Calculated properties

the gas-phase ion-pair formation e⁻ + SnCl2(NMe2)2 → SnCl2(NMe2)⁻ + NMe2⁺ + e⁻ was studied in B2GP-PLYP-D3(BJ)//ωB97X-D3(BJ) (remark: not checked against measurements; a ground state's spin is unsure; the ion is taken intact, though it has a lower isomer), where its 0 K thermochemical threshold energy equals 7.86 eV.
the gas-phase dissociative electron attachment e⁻ + GaF3(OMe2) → GaF3⁻ + Me2O was studied in r2SCAN-D4//ωB97X-D3(BJ) (remark: not checked against measurements), where its 0 K thermochemical threshold energy equals -0.63 eV.
the gas-phase dissociative electron attachment e⁻ + SiMe(NH2)3 → SiMe(NH2)2 + NH2⁻ was studied in CCSD(T)//ωB97X-D3(BJ) (remark: not checked against measurements), where its 0 K thermochemical threshold energy equals 4.07 eV.
e + RuCl2(CO)3 → CO + RuCl2(CO)2+ + 2e (dissociative ionization, gas phase) was studied in B2GP-PLYP-D3(BJ)//ωB97X-D3(BJ) (remark: not checked against measurements; a ground state's spin is unsure), where its 0 K thermochemical threshold energy equals 10.86 eV.
Within CCSD(T)//ωB97X-D3(BJ), e + RuI(CO)2 → CO + RuI(CO)+ + 2e (dissociative ionization, gas phase) (remark: not checked against measurements) is found to have a 0 K thermochemical threshold energy of 10.19 eV.
Within B2GP-PLYP-D3(BJ)//ωB97X-D3(BJ), the gas-phase dissociative electron attachment e⁻ + Mo(NtBu)2(NH2) → Mo(NtBu)(NH2) + NtBu⁻ (remark: not checked against measurements) is found to have a 0 K thermochemical threshold energy of 4.97 eV.
Within B2GP-PLYP-D3(BJ)//ωB97X-D3(BJ), the gas-phase dissociative ionization e⁻ + BCl2(NH2) → BCl2⁺ + NH2 + 2 e⁻ (remark: not checked against measurements) is found to have a 0 K thermochemical threshold energy of 13.02 eV.
the gas-phase reaction e + GeCl3(OCH2CF3) → OCH2CF3⁺ + GeCl3⁻ + e (ion-pair formation, rearranged cation) was studied in ωB97M-V//ωB97X-D3(BJ) (remark: not checked against measurements), where its 0 K thermochemical threshold energy equals 7.52 eV.
Within B2GP-PLYP-D3(BJ)//ωB97X-D3(BJ), the gas-phase dissociative electron attachment e⁻ + PH2(NHtBu) → PH(NHtBu) + H⁻ (remark: not checked against measurements) is found to have a 0 K thermochemical threshold energy of 2.57 eV.
the electron-induced loss of a singly charged bromine cation from gas-phase AlBr2 leaving neutral AlBr and 2 free electrons was studied in r2SCAN-D4//ωB97X-D3(BJ) (remark: not checked against measurements), where its 0 K thermochemical threshold energy equals 14.53 eV.
Within r2SCAN-D4//ωB97X-D3(BJ), the ionizing electron–AlH2(NH3) collision producing AlH2 + NH3⁺ + 2e in the gas phase (remark: not checked against measurements) is found to have a 0 K thermochemical threshold energy of 10.97 eV.
Within CCSD(T)//ωB97X-D3(BJ), the gas-phase dissociative ionization e⁻ + VO(OMe) → VO⁺ + OCH3 + 2 e⁻ (remark: not checked against measurements; some of this molecule's thresholds have a large triples correction) is found to have a 0 K thermochemical threshold energy of 11.38 eV.
Within PBE0-D3(BJ)//ωB97X-D3(BJ), the gas-phase dissociative ionization e⁻ + Ru(EtCp)Me(CO)2 → Ru(EtCp)Me(CO) + CO⁺ + 2 e⁻ (remark: not checked against measurements) is found to have a 0 K thermochemical threshold energy of 16.21 eV.
Within r2SCAN-D4//ωB97X-D3(BJ), the gas-phase dissociative ionization e⁻ + SnEt2 → SnEt⁺ + C2H5 + 2 e⁻ (remark: not checked against measurements) is found to have a 0 K thermochemical threshold energy of 8.72 eV.
the gas-phase ion-pair formation e⁻ + Pt(OH)2 → Pt(OH)⁺ + OH⁻ + e⁻ was studied in PBE0-D3(BJ)//ωB97X-D3(BJ) (remark: not checked against measurements; a ground state's spin is unsure), where its 0 K thermochemical threshold energy equals 11.08 eV.
the gas-phase dissociative ionization e⁻ + CH2OMe → CH3OCH + H⁺ + 2 e⁻ (parent molecule: methoxymethyl radical) was studied in CCSD(T)//ωB97X-D3(BJ) (remark: not checked against measurements), where its 0 K thermochemical threshold energy equals 16.99 eV.
Within PBE0-D3(BJ)//ωB97X-D3(BJ), the gas-phase dissociative electron attachment e⁻ + HfF2(NMe2) → HfF(NMe2)⁻ + F (remark: not checked against measurements) is found to have a 0 K thermochemical threshold energy of 6.33 eV.
the gas-phase dissociative electron attachment e⁻ + nOctSH → CH3CH2CH2CH2CH2CH2CH2 + CH2SH⁻ (parent molecule: 1-octanethiol) was studied in r2SCAN-D4//ωB97X-D3(BJ) (remark: not checked against measurements), where its 0 K thermochemical threshold energy equals 2.72 eV.
Within r2SCAN-D4//ωB97X-D3(BJ), the gas-phase dissociative electron attachment e⁻ + AuMe(N2) → AuMe⁻ + N2 (remark: not checked against measurements) is found to have a 0 K thermochemical threshold energy of 0.08 eV.
the gas-phase dissociative electron attachment e⁻ + InH3(NMe3) → InH2(NMe3)⁻ + H was studied in PBE0-D3(BJ)//ωB97X-D3(BJ) (remark: not checked against measurements), where its 0 K thermochemical threshold energy equals 2.21 eV.
Within r2SCAN-D4//ωB97X-D3(BJ), the gas-phase dissociative electron attachment e⁻ + MgCp2 → MgCp + Cp⁻ (remark: not checked against measurements) is found to have a 0 K thermochemical threshold energy of 1.62 eV.
Cl⁻ formation from gaseous Si(SiH3)Cl2 by electron-induced ion-pair dissociation, leaving Si(SiH3)Cl⁺ was studied in PBE0-D3(BJ)//ωB97X-D3(BJ) (remark: not checked against measurements), where its 0 K thermochemical threshold energy equals 8.24 eV.
Within ωB97M-V//ωB97X-D3(BJ), F⁻ formation from gaseous BF2(OH) by electron-induced ion-pair dissociation, leaving BF(OH)⁺ (remark: not checked against measurements) is found to have a 0 K thermochemical threshold energy of 11.43 eV.
Within B2GP-PLYP-D3(BJ)//ωB97X-D3(BJ), the gas-phase DEA reaction PCl2(NCO) + e⁻ → PCl(NCO) + Cl⁻ (remark: not checked against measurements) is found to have a 0 K thermochemical threshold energy of -0.31 eV.